Calculated properties

Crystal, Space group, Case, Method, Remark, Result
Si, -, "bismuth–nitrogen complex (Bi_Si–N_i), net spin moment: 1 μB for charge +1, 0 μB for charge 0", DD-r²SCAN, such values missed their lab check, "vertical emission energy for radiative electron capture at charge state +1 0.42 eV; vertical absorption energy for exciting an electron from the defect at charge 0 to the conduction band 1.10 eV; vertical emission energy for radiative hole capture at charge state 0 0.05 eV; vertical excitation energy from the VBM to the defect level, initial charge state +1 0.73 eV"
α-cristobalite SiO2(101) surface with 4.9 single silanol groups/nm², -, "reaction O-Zr(NMe2)(OH)2* + H2O → O-Zr(OH)3* + HNMe2 (co-reactant's ligand exchange; following O-H* + Zr(NMe2)4 → O-Zr(NMe2)3* + HNMe2 and then O-Zr(NMe2)3* + H2O → O-Zr(NMe2)2(OH)* + HNMe2 and then O-Zr(NMe2)2(OH)* + H2O → O-Zr(NMe2)(OH)2* + HNMe2; the grafted Zr is bonded to one O and one OH of the surface), cell area 1.63 nm²", HSE06-D3(BJ)//r²SCAN+rVV10, -, slab LUMO energy relative to vacuum after the reaction step (any gaseous product removed) -1.15 eV
wurtzite AlN, P63mc, "Hf on Al's site next to a vacancy of N, net spin 1 μB at charge +3 and 0 μB at charge +2", DD-r²SCAN, the pair isn't bound at some charges; such values missed their lab check, "relaxation energy in charge state +3, from the equilibrium geometry of charge state +2 1.07 eV; Huang–Rhys S of the final charge state +3 after a vertical transition at the geometry of charge state +2 30; effective phonon frequency ħΩ for charge state +3 in the +3/+2 configuration coordinate diagram 31 meV; relaxation energy in charge state +2, from the equilibrium geometry of charge state +3 1.09 eV; Huang–Rhys S of the final charge state +2 after a vertical transition at the geometry of charge state +3 28; effective phonon frequency ħΩ for charge state +2 in the +3/+2 configuration coordinate diagram 34 meV"
gas-phase protolysis Ni(Me-amd)2 + N2H4 → Ni(Me-amd)(NH2NH) + HMe-amd, -, "HMe-amd: N,N'-dimethylacetamidine, Me-amd: N,N'-dimethylacetamidinate", transition-state theory with Eckart tunneling on ωB97M-V//ωB97X-D3(BJ), "this method missed its lab check on rates; overstated, as the saddle lies below the reactants", log10(k∞/cm³ molecule⁻¹ s⁻¹) at 100 °C -13.4; log10(k∞/cm³ molecule⁻¹ s⁻¹) at 200 °C -12.4; log10(k∞/cm³ molecule⁻¹ s⁻¹) at 300 °C -12.6; log10(k∞/cm³ molecule⁻¹ s⁻¹) at 400 °C -12.8
AlEt3 adsorbed on amorphous HfO2 with 6.7 F per nm², -, "molecular adsorbate, areal density 0.84 nm⁻²", ωB97M-V//r²SCAN+rVV10, "not checked against measurements; one small patch, and a learned potential made the glass; counts from the monomer, though the vapour can be largely dimers; the surface is metastable, as it has a lower form", adsorption energy E_ads (negative = exothermic) -2.02 eV
a single Nb adatom on Ru(10-10), -, -, transition-state theory on RPBE with PBEsol's prefactor, the same calculation in r2SCAN+rVV10 missed its lab check on barriers; the program warned about an electronic state; the slab's magnetism may be an artefact, "rate constant k_hop(25 °C) per path, easiest direction 2.5e+08 s⁻¹; rate constant k_hop(100 °C) per path, easiest direction 1.8e+09 s⁻¹; rate constant k_hop(250 °C) per path, easiest direction 1.8e+10 s⁻¹; rate constant k_hop(400 °C) per path, easiest direction 6.2e+10 s⁻¹"
NbAl3, I4/mmm, "Ta on Al's site, the lowest of the inequivalent sites", RPBE on r²SCAN geometries, not checked against measurements, dissolution energy of Ta with elemental bulk Ta and Al as reference states 1.30 eV
cubic BN, -, "vacancy-assisted diffusion of substitutional lanthanum on boron sites, path: the lowest for long-range travel, charge -3", HSE06, not checked against measurements, "migration energy ΔEm 5.07 eV; activation volume for migration (positive when the barrier increases with pressure) 0.2 Å³; rate of change of the diffusion barrier with equibiaxial tensile strain in the (001) plane, lowest value over orientations -141 meV/%; maximum ∂Em/∂ε_biax over orientations, (001) plane, tensile strain positive 203 meV/%; minimum strain derivative of the migration barrier over orientations, uniaxial stress along [110] (tensile strain positive) -160 meV/%; largest (most positive) strain coefficient of the migration energy among orientations, under uniaxial tension along [110] 194 meV/%"
"bare Ge(100), with buckled dimers (p(2×2))", -, "band of the Mo-Ge stretch of Ge bonded to three Ge and Mo (mixed with the motion of the slab's own bonds; one mode per cell) at the reacting site after the step MoO2Cl* → MoO2* + Cl* (earlier: MoO2Cl2 dissociates at its bond to Cl), 1.3 nm² cell", GGA-PBEsol, "not checked against measurements; the product may have lower forms; rough, from few k-points", "infrared band strength per cell, summed over the two in-plane axes 2.4 km/mol"
alpha-Al2O3, -, "zinc–vacancy complex (Zn_Al–v_O), charge 0, spin 1/2, about C1 symmetry, nucleus: Al with 5 O at 1.83 to 1.95 Å, 3.09 Å from the atom with the most spin", r²SCAN on HSE06 geometries, the isotropic part lacks core polarization, ²⁷Al Fermi contact coupling A_iso 137 MHz; axial part b of the aluminum-27 hyperfine interaction (A∥ = A_iso + 2b) 12.6 MHz
HfZrO4, "Pc, no. 7", "nitrogen–strontium complex (N_O–Sr_Hf), chemically ordered alloy, most stable configuration at every charge state", HSE06, not checked against measurements, "donor level (+/0) above Ev 2.18 eV; dε(+1/0)/dP, referenced to the VBM 12 meV/GPa; pressure coefficient of the (+1/0) transition level relative to the conduction band, as depth below the CBM -1 meV/GPa"
P vacancy near the pseudomorphic In0.5Ga0.5P/GaAs(001) interface, -, "at a depth of 3.5 Å in the In0.5Ga0.5P from interface 1, with 2 Ga + 2 In as nearest neighbors", r²SCAN, one site in one model; includes a wider rearrangement of the stack; not converged with the cell's size; the same calculation in HSE06 missed its lab check, effective correlation energy U_eff at charge state -2 0.01 eV
insertion channel of the gas-phase SiHCl + SiHCl3 reaction leading to SiH2ClSiCl3, -, -, transition-state theory with Eckart tunneling on ωB97M-V//ωB97X-D3(BJ), this method missed its lab check on rates; may be far slower at low pressure, log10(k∞/cm³ molecule⁻¹ s⁻¹) at 100 °C -17.0; log10(k∞/cm³ molecule⁻¹ s⁻¹) at 200 °C -16.5; log10(k∞/cm³ molecule⁻¹ s⁻¹) at 300 °C -16.1; log10(k∞/cm³ molecule⁻¹ s⁻¹) at 400 °C -15.8
C-type Y2O3, -, "interstitial silver (Ag_i) diffusion, path: the lowest for long-range travel, charge +1", GGA-PBEsol, a rival form or path lies close; not checked against measurements, "lowest eigenvalue of the saddle-point elastic dipole tensor relative to the orientation-averaged ground state (positive for lattice expansion) -7.0 eV; ΔP2 (ΔP1 ≤ ΔP2 ≤ ΔP3), principal values of the saddle-point elastic dipole minus the orientation-averaged ground-state dipole, positive = expansive 3.9 eV; largest principal value of the saddle-point elastic dipole tensor relative to the orientationally averaged ground-state dipole tensor (positive for lattice expansion) 6.3 eV"
aqueous-phase Si–N bond cleavage of Si(SiH3)2(NH2)–NHSiH3 (Si-rich nitride cluster) by HF2⁻ ion, -, "3 additional explicit water molecules, 1 M etchant, associative mechanism", ωB97M-V/C-PCM//B3LYP-D4, this method missed its lab check, "Gibbs energy change ΔG for forming the prereaction complex from the separated reactants at 25 °C 43.8 kJ mol⁻¹; Gibbs free energy of the first intermediate (adduct) relative to the separated reactants at 25 °C -10.7 kJ mol⁻¹; free energy of the second transition state (formation of the Si–F bond) relative to the isolated reactants at 25 °C 35.2 kJ mol⁻¹; ΔG(IM2) relative to isolated reactants (adduct, T = 25 °C) 3.4 kJ mol⁻¹; ΔG(separated reactants → adduct IM3) at 25 °C 16.3 kJ mol⁻¹; fourth transition-state free energy with respect to infinitely separated reactants (hydrogen transfer, 25 °C) 31.1 kJ mol⁻¹"
"surface reaction SiH2I2(ads) → SiHI2(ads) + H(ads) on CoSi(100) (Co/Si termination, Co precoverage 20.5 nm⁻²)", -, supercell area of 1.17 nm², harmonic transition-state theory on RPBE//rev-vdW-DF2, the saddle is mainly another motion than the bond's breaking; further bonds break past the saddle, log10 of the reactive sticking coefficient at 300 °C -4.7
reaction chd* → cyclo[CH2CHCHCHCHCH]* + H* on Ir(111) precovered with 1.9 (Cp) per nm², -, "1.61 nm² cell, chd: 1,3-cyclohexadiene", rev-vdW-DF2, the layer has a lower arrangement that the search missed, "C-H separation at the saddle point for the dissociating bond 1.48 Å; ν_imag of the transition state (magnitude, slab frozen) 755 cm⁻¹; net adsorbate charge at the transition state from Bader analysis -0.23 e; zero-point vibrational energy correction to the forward reaction barrier -0.12 eV"
amorphous phase of GeSe, -, "reaction Ge-Se + CH3OH → Ge-OCH3 + H-Se of one molecule with one Ge-Se bond, at one 2.41 Å bond picked for a low transition state and for a low product, with the attacked Ge bonded to 1 Se and 3 Ge, and the leaving Se to 2 Ge at an angle of 113° to the bond", rev-vdW-DF2 on r²SCAN+rVV10 geometries, "barely checked against measurements; a learned potential made the glass; probably about 0.2 eV too low, to judge by coupled cluster on molecules; the attacked bond doesn't fully break", E(TS) − E(free molecule) − E(empty glass) 0.71 eV; ΔE‡ relative to the molecule's lowest minimum beside the bond 1.41 eV
"Si0.5Ge0.5(100)-(2×1), with one H on each dimer atom", -, "etch step (*Ge)(*Si)SiF2 + HF(g) + H2O(g) → (*Ge)SiF3 + *SiH + H2O(g) (HF breaking the Si-Si back bond, with H2O as the proton's relay; once the site has reacted with 1 HF), at the Si that starts bonded to F at 1.60, F at 1.61, Si at 2.35 and Ge at 2.39 Å, whose 2.35 Å bond breaks, 1.22 nm² cell", transition-state theory on HSE06-D3(BJ)//r²SCAN+rVV10 with a ωB97M-V cluster correction, r2SCAN+rVV10 missed its lab check on barriers; a lower path may exist; one random arrangement of the alloy, "log10 k (k in s⁻¹, reaction from the adsorbed state, 25 °C) -11.7; log10 k (k in s⁻¹, reaction from the adsorbed state, 250 °C) -2.1; log10 k (k in s⁻¹, reaction from the adsorbed state, 600 °C) 2.9"
a-InGaZnO (In:Ga:Zn = 3:2:1), -, "Ga atom (with a share of the trapped electrons; neighbours O at 1.86, 1.88 and 1.95 Å; nearest metal Ga at 2.60 Å; 1.54 Å from the defect) at an O vacancy (charge 0; the missing O was bonded to 1 In and 2 Ga; nearest metals Ga at 1.5 Å, Ga at 1.7 Å, In at 2.7 Å, Ga at 3.3 Å and Zn at 3.6 Å)", r²SCAN, a learned potential made the glass, defect-induced increase in the s-electron population of the atom's sphere 0.09
clean β-Si3N4 (0001) surface after reconstruction, -, "one impact of a neutral 5 eV O atom, normal incidence, impact line 1.78 Å from a N atom 0.8 Å below the top and 0.46 Å from a Si atom 1.9 Å below the top, slab at 0 K, at peak force on the projectile", r²SCAN molecular dynamics, "one trajectory, not a mean", force acting on the projectile 28.4 eV/Å; d(projectile–nearest Si) 1.33 Å; projectile depth coordinate measured from the host's highest atom (positive into the solid) 0.60 Å
Ni2Al3, "P-3m1, no. 164", "free-standing (11-20) nanofilm (thickness 0.8 nm), 4-layer slab at 300 K, current in the [1-100] direction", r²SCAN, not checked against measurements, ballistic conductance divided by width (Gb/W) 7.09 G₀/nm; area-specific ballistic conductance G_bal/A 0.687 ×10¹⁵ S/m²; ratio of ballistic conductance per cross-sectional area to that of the bulk 1.19; (σ/τ)/(σ/τ)_bulk at equal constant τ 0.794
GaSb (F-43m) at 6.25% Si occupancy of the Sb site (1.1×10²¹ Si atoms per cm³), -, "neutral dopants in a periodic supercell, lattice constants fixed at the undoped r2SCAN+rVV10 values, without SOC", r²SCAN, not checked against measurements, free holes per dopant 1
a-InZnO (In:Zn = 2:1), -, "O atom (bonded to 4 Zn; 2.41 Å from the defect) at interstitial H (charge -1; as a hydroxyl; nearest metals Zn at 2.5 Å, In at 2.5 Å, Zn at 2.5 Å, In at 2.9 Å and Zn at 3.1 Å)", r²SCAN, "such values missed their lab check; a learned potential made the glass; it may ionize in a larger cell; metals trap two of the electrons, and in HSE06 such forms are almost never as stable as charge +1", C_Q(¹⁷O) 2.52 MHz; EFG asymmetry parameter η 0.72